{"compound": "Al2TaNbO8", "space_group": "Pnc2", "method": "PBEsol", "unit-cell edge length a [angstrom]": 4.765, "cell parameter along the b axis [angstrom]": 4.473, "c-axis lattice parameter [angstrom]": 11.29, "D_calc [g/cm3]": 6.290, "mean nearest-neighbour distance [angstrom]": 1.889}
{"compound": "HfSiC2", "space_group": "P6_3mc", "method": "PBEsol", "remark": "without LO-TO splitting", "highest Γ-point phonon frequency [cm⁻¹]": 835}
{"compound": "Na3GdBr6", "space_group": "R3", "system": "+1.5% uniaxial strain along [0001]", "method": "PBE", "unit-cell edge length a [angstrom]": 7.427, "c-axis lattice parameter [angstrom]": 20.50, "D_calc [g/cm3]": 3.590, "mean nearest-neighbour distance [angstrom]": 2.889, "shortest center-to-vertex distance in the Br coordination polyhedron [angstrom]": 2.843, "largest Br–ligand distance in the first coordination shell [angstrom]": 3.123}
{"compound": "molybdic anhydride", "system": "2D sheet, -0.8% biaxial strain in its plane", "method": "revPBE", "calculated E_g (direct) [eV]": 2.654}
{"compound": "HgCd2SeTe2", "space_group": "I-4m2", "method": "PBE", "remark": "without LO-TO splitting", "highest Γ-point phonon frequency [cm⁻¹]": 153}
{"compound": "Mo2Se3Te", "space_group": "P3m1", "system": "-1.5% biaxial strain in the (0001) plane", "method": "PBE+D3(BJ)", "E_strain [meV per atom]": 6.382, "average in-plane stress (tensile positive) [GPa]": -3.244}
{"compound": "Hf2ZrCN2", "space_group": "C2/m", "system": "C2/m order", "method": "PET-OMAD-S (machine-learned potential)", "average volume per atom [Å³ per atom]": 12}
{"compound": "Li2SbAsO6", "space_group": "R-3", "system": "R-3 order with 100% unlike pairs", "method": "HSE06", "remark": "doubtful: it includes the strain energy of another functional's geometry", "E − E(R3 ordering) [meV per atom]": 0.087}
{"compound": "TiTa3Co8", "space_group": "P3m1", "method": "rSCAN", "mean density of states in a window of roughly ±0.4 eV centred on E_F [states/eV per atom]": 1.315}
{"compound": "MnCo7", "space_group": "P4/mmm", "system": "+1.5% uniaxial strain along [100]", "method": "PBEsol", "average volume per atom [Å³ per atom]": 10}
{"compound": "V4HfCN4", "space_group": "R3m", "method": "r2SCAN", "calculated bandgap [eV]": 0.0}
{"compound": "K3Na3Bi2", "space_group": "P-6m2", "method": "r2SCAN", "formation enthalpy [eV per atom]": -0.5}